Computed values

La2InF2 in I4/mmm; r2SCAN; reflectivity at 450 nm 39 %; reflectivity at 550 nm 36 %; reflectivity at 633 nm 32 %; reflectivity at 650 nm 31 %
In2Ir2RuSnY3 in Amm2; r2SCAN; reflectivity at 450 nm 50 %; reflectivity at 550 nm 45 %; reflectivity at 633 nm 52 %; reflectivity at 650 nm 53 %
Ta7Fe3B8 in P6/mmm; r2SCAN; reflectivity at 450 nm 48 %; reflectivity at 550 nm 49 %; reflectivity at 633 nm 53 %; reflectivity at 650 nm 54 %
LaCuPb in P63/mmc; r2SCAN; reflectivity at 450 nm 42 %; reflectivity at 550 nm 45 %; reflectivity at 633 nm 45 %; reflectivity at 650 nm 47 %
Mn2Ni3Zn in P4/mmm; r2SCAN; reflectivity at 450 nm 42 %; reflectivity at 550 nm 49 %; reflectivity at 633 nm 51 %; reflectivity at 650 nm 52 %
GePt12Zn3 in P4/mmm; r2SCAN; reflectivity at 450 nm 60 %; reflectivity at 550 nm 66 %; reflectivity at 633 nm 66 %; reflectivity at 650 nm 64 %
IrNiZr4 in I422; r2SCAN; reflectivity at 450 nm 55 %; reflectivity at 550 nm 59 %; reflectivity at 633 nm 60 %; reflectivity at 650 nm 60 %
AlVZr2 in P4/mmm; r2SCAN; reflectivity at 450 nm 57 %; reflectivity at 550 nm 54 %; reflectivity at 633 nm 53 %; reflectivity at 650 nm 53 %